- amorphous InGaZnO4 (cooled at 3 K/ps), Zn atom (neighbours O at 1.93, 1.97, 2.09 and 2.19 Å; H at 1.82 Å; nearest metal In at 2.95 Å; 1.82 Å from the defect) at interstitial H (charge -1; as H on metal; nearest metals Zn at 1.8 Å, In at 2.0 Å, In at 2.4 Å, Ga at 2.7 Å and Ga at 2.7 Å): DFT (r2SCAN) (remark: not checked against measurements; a learned potential made the glass; usually not the lowest form at this charge; without the cell's charged background, about 0.2 eV higher per unit of positive charge; with the core hole its sign may differ) initial-state Zn 1s binding-energy shift (relative to its element's mean in the defect-free film) 0.03 eV, initial-state Zn 1s binding-energy shift (relative to the same atom without the defect) -0.11 eV
- a-In-Zn-O (cation ratio In:Zn = 1:3), Zn atom (bonded to 3 O; to 4 O without the defect; 2.13 Å from the defect) at an O vacancy holding one H (charge -1; as H on metal; the missing O was bonded to 1 In and 3 Zn; nearest metals In at 1.4 Å, Zn at 1.8 Å, Zn at 2.1 Å, Zn at 2.7 Å and Zn at 3.3 Å): DFT (r2SCAN) (remark: not checked against measurements; a learned potential made the glass; it may ionize in a larger cell; metals trap two of the electrons, and in HSE06 such forms are almost never as stable as charge +1; without the cell's charged background, about 0.2 eV higher per unit of positive charge; with the core hole its sign may differ) initial-state Zn 1s binding-energy shift (relative to its element's mean in the defect-free film) 0.42 eV, initial-state Zn 1s binding-energy shift (relative to the same atom without the defect) 0.81 eV
- a-In-Zn-O (cation ratio In:Zn = 1:5), Zn atom (bonded to 4 O; 2.95 Å from the defect) at an O vacancy holding two H (charge +2; as one H on metal and a hydroxyl; the missing O was bonded to 3 In; nearest metals In at 2.1 Å, In at 2.2 Å, In at 2.9 Å, Zn at 3.5 Å and In at 3.6 Å): DFT (r2SCAN) (remark: not checked against measurements; a learned potential made the glass; without the cell's charged background, about 0.2 eV higher per unit of positive charge; with the core hole its sign may differ) initial-state Zn 1s binding-energy shift (relative to its element's mean in the defect-free film) 0.25 eV, initial-state Zn 1s binding-energy shift (relative to the same atom without the defect) 0.11 eV
- amorphous multicomponent oxide with In, Ga and Zn cations in a mole ratio of 5:1:6, Zn atom (bonded to 5 O; 3.96 Å from the defect) at an O vacancy holding one H (charge -1; as H on metal; the missing O was bonded to 2 In and 2 Zn; nearest metals Zn at 2.0 Å, Zn at 2.1 Å, In at 2.1 Å, In at 2.3 Å and In at 3.7 Å): DFT (r2SCAN) (remark: not checked against measurements; a learned potential made the glass; metals trap two of the electrons, and in HSE06 such forms are almost never as stable as charge +1; includes a lasting rearrangement of the glass; without the cell's charged background, about 0.2 eV higher per unit of positive charge; with the core hole its sign may differ) initial-state Zn 1s binding-energy shift (relative to its element's mean in the defect-free film) -0.01 eV, initial-state Zn 1s binding-energy shift (relative to the same atom without the defect) 0.01 eV
- amorphous multicomponent oxide with In, Ga and Zn cations in a mole ratio of 1:3:2, Zn atom (bonded to 4 O; 3.70 Å from the defect) at an O vacancy holding one H (charge +1; as H on metal; the missing O was bonded to 1 In, 1 Ga and 1 Zn; nearest metals Zn at 1.7 Å, Ga at 2.0 Å, In at 2.6 Å, Ga at 3.1 Å and Ga at 3.2 Å): DFT (r2SCAN) (remark: not checked against measurements; a learned potential made the glass; without the cell's charged background, about 0.2 eV higher per unit of positive charge; with the core hole its sign may differ) initial-state Zn 1s binding-energy shift (relative to its element's mean in the defect-free film) 0.16 eV, initial-state Zn 1s binding-energy shift (relative to the same atom without the defect) -0.06 eV
- amorphous multicomponent oxide with In, Ga and Zn cations in a mole ratio of 2:1:2, Zn atom (bonded to 4 O; 3.74 Å from the defect) at an O vacancy holding one H (charge +1; as H on metal; the missing O was bonded to 1 In, 1 Ga and 1 Zn; nearest metals Ga at 1.6 Å, Zn at 2.0 Å, In at 2.4 Å, Zn at 3.5 Å and Zn at 3.7 Å): DFT (r2SCAN) (remark: not checked against measurements; a learned potential made the glass; without the cell's charged background, about 0.2 eV higher per unit of positive charge; with the core hole its sign may differ) initial-state Zn 1s binding-energy shift (relative to its element's mean in the defect-free film) -0.13 eV, initial-state Zn 1s binding-energy shift (relative to the same atom without the defect) 0.04 eV
- amorphous Ga-Zn oxide (Ga:Zn = 5:1), Zn atom (neighbours O at 2.01, 2.01 and 2.15 Å; H at 1.68 Å; nearest metal Ga at 3.06 Å; 1.68 Å from the defect) at interstitial H (charge -1; as H on metal; nearest metals Zn at 1.7 Å, Ga at 1.7 Å, Zn at 3.1 Å, Ga at 3.2 Å and Zn at 3.2 Å): DFT (r2SCAN) (remark: not checked against measurements; a learned potential made the glass; usually not the lowest form at this charge; includes a lasting rearrangement of the glass; without the cell's charged background, about 0.2 eV higher per unit of positive charge; with the core hole its sign may differ) initial-state Zn 1s binding-energy shift (relative to its element's mean in the defect-free film) 0.82 eV, initial-state Zn 1s binding-energy shift (relative to the same atom without the defect) 0.26 eV
- amorphous multicomponent oxide with In, Ga and Zn cations in a mole ratio of 5:1:3, Zn atom (bonded to 4 O; 3.54 Å from the defect) at an O vacancy holding one H (charge -1; as H on metal; the missing O was bonded to 1 Ga and 2 Zn; nearest metals In at 1.6 Å, In at 1.8 Å, Zn at 1.9 Å, Zn at 3.5 Å and In at 3.6 Å): DFT (r2SCAN) (remark: not checked against measurements; a learned potential made the glass; it may ionize in a larger cell; metals trap two of the electrons, and in HSE06 such forms are almost never as stable as charge +1; without the cell's charged background, about 0.2 eV higher per unit of positive charge; with the core hole its sign may differ) initial-state Zn 1s binding-energy shift (relative to its element's mean in the defect-free film) 0.14 eV, initial-state Zn 1s binding-energy shift (relative to the same atom without the defect) 0.03 eV
- amorphous multicomponent oxide with In, Ga and Zn cations in a mole ratio of 1:3:6, Zn atom (bonded to 3 O; 3.17 Å from the defect) at an O vacancy holding one H (charge +1; as H on metal; the missing O was bonded to 2 Ga and 1 Zn; nearest metals Ga at 1.8 Å, Zn at 2.3 Å, Ga at 2.3 Å, Zn at 3.1 Å and Ga at 3.1 Å): DFT (r2SCAN) (remark: not checked against measurements; a learned potential made the glass; without the cell's charged background, about 0.2 eV higher per unit of positive charge; with the core hole its sign may differ) initial-state Zn 1s binding-energy shift (relative to its element's mean in the defect-free film) 0.87 eV, initial-state Zn 1s binding-energy shift (relative to the same atom without the defect) 0.15 eV
- amorphous In-Ga-Zn oxide (In:Ga:Zn = 1:1:4), Zn atom (bonded to 4 O; 3.14 Å from the defect) at interstitial H (charge -1; as H on metal; nearest metals Zn at 1.7 Å, Zn at 1.8 Å, Zn at 2.4 Å, Zn at 2.6 Å and Zn at 2.6 Å): DFT (r2SCAN) (remark: not checked against measurements; a learned potential made the glass; usually not the lowest form at this charge; without the cell's charged background, about 0.2 eV higher per unit of positive charge; with the core hole its sign may differ) initial-state Zn 1s binding-energy shift (relative to its element's mean in the defect-free film) -0.05 eV, initial-state Zn 1s binding-energy shift (relative to the same atom without the defect) -0.24 eV
- amorphous Ga-Zn oxide (Ga:Zn = 1:1), Zn atom (bonded to 4 O; 3.30 Å from the defect) at interstitial H (charge -1; as H on metal; nearest metals Zn at 1.7 Å, Zn at 1.9 Å, Ga at 2.4 Å, Ga at 3.2 Å and Zn at 3.3 Å): DFT (r2SCAN) (remark: not checked against measurements; a learned potential made the glass; usually not the lowest form at this charge; without the cell's charged background, about 0.2 eV higher per unit of positive charge; with the core hole its sign may differ) initial-state Zn 1s binding-energy shift (relative to its element's mean in the defect-free film) 0.04 eV, initial-state Zn 1s binding-energy shift (relative to the same atom without the defect) -0.18 eV
- amorphous In-Ga-Zn oxide (In:Ga:Zn = 4:1:1), Zn atom (bonded to 4 O; 3.21 Å from the defect) at an O vacancy (charge +2; the missing O was bonded to 1 In, 1 Ga and 2 Zn; nearest metals In at 2.3 Å, Zn at 2.4 Å, Zn at 2.5 Å, Ga at 3.1 Å and Zn at 3.2 Å): DFT (r2SCAN) (remark: not checked against measurements; a learned potential made the glass; includes a lasting rearrangement of the glass; without the cell's charged background, about 0.2 eV higher per unit of positive charge; with the core hole its sign may differ) initial-state Zn 1s binding-energy shift (relative to its element's mean in the defect-free film) 0.19 eV, initial-state Zn 1s binding-energy shift (relative to the same atom without the defect) -0.01 eV
- amorphous In-Ga-Zn oxide (In:Ga:Zn = 1:1:2), Zn atom (bonded to 5 O; 3.52 Å from the defect) at an O vacancy holding one H (charge +1; as H on metal; the missing O was bonded to 2 In and 2 Zn; nearest metals Zn at 1.9 Å, In at 2.1 Å, In at 2.5 Å, Zn at 3.0 Å and Ga at 3.4 Å): DFT (r2SCAN) (remark: not checked against measurements; a learned potential made the glass; without the cell's charged background, about 0.2 eV higher per unit of positive charge; with the core hole its sign may differ) initial-state Zn 1s binding-energy shift (relative to its element's mean in the defect-free film) -0.24 eV, initial-state Zn 1s binding-energy shift (relative to the same atom without the defect) 0.02 eV